DFT results

* ZnBeGe2N4 (I-4): the study of doping limits (r²SCAN, against HSE06's band edges) n-type doping limit below the CBM 0.71 eV, p-type doping limit above the VBM 1.41 eV, lesser of the p-type doping limit above E<sub>V</sub> and the n-type doping limit below E<sub>C</sub> 0.71 eV
* vacancy-ordered double perovskite Rb2ZrCl6 (Fm-3m): the study of doping limits (r²SCAN+rVV10, against HSE06's band edges) n-type doping limit below the CBM -0.459 eV
* Al<sub>8</sub>HfC<sub>7</sub> (No. 166): the study of doping limits (r²SCAN, against HSE06's band edges) n-type doping limit below the CBM -1.27 eV, p-type doping limit above the VBM 0.15 eV
* SnIn<sub>2</sub>Te (No. 122): the study of doping limits (r²SCAN, against HSE06's band edges) n-type doping limit below the CBM -0.53 eV, p-type doping limit above the VBM 0.11 eV
* NaCl-type CdS: the study of doping limits (r²SCAN, against HSE06's band edges) n-type doping limit below the CBM -0.84 eV, p-type doping limit above the VBM 0.16 eV, lesser of the p-type doping limit above E<sub>V</sub> and the n-type doping limit below E<sub>C</sub> -0.84 eV
* Sb<sub>16</sub>Se<sub>21</sub>S<sub>3</sub> (No. 2): the study of doping limits (r²SCAN+rVV10, against HSE06's band edges) n-type doping limit below the CBM 0.34 eV, p-type doping limit above the VBM 0.10 eV
* InMgAgSe<sub>3</sub> (No. 8): the study of doping limits (r²SCAN+rVV10, against HSE06's band edges) n-type doping limit below the CBM 0.02 eV, p-type doping limit above the VBM 0.27 eV, larger of the doping-limit offsets E<sub>C</sub> − E<sub>lim</sub>(n) and E<sub>lim</sub>(p) − E<sub>V</sub> 0.27 eV
* HgIn2S4 (Fd-3m): the study of doping limits (r²SCAN+rVV10, against HSE06's band edges) n-type doping limit below the CBM -0.599 eV, p-type doping limit above the VBM 1.11 eV
* In<sub>2</sub>GeTe (No. 122): the study of doping limits (r²SCAN, against HSE06's band edges) n-type doping limit below the CBM -0.53 eV, p-type doping limit above the VBM 0.17 eV
* GaCdCuSe<sub>3</sub> (No. 8): the study of doping limits (r²SCAN, against HSE06's band edges) n-type doping limit below the CBM -0.06 eV, p-type doping limit above the VBM -0.08 eV
* ZnSb<sub>2</sub>O<sub>4</sub> (No. 135): the study of doping limits (r²SCAN, against HSE06's band edges) n-type doping limit below the CBM 0.39 eV, p-type doping limit above the VBM 1.36 eV
* MgZn4Te5 (I-4): the study of doping limits (r²SCAN+rVV10, against HSE06's band edges) n-type doping limit below the CBM 0.54 eV, p-type doping limit above the VBM -0.28 eV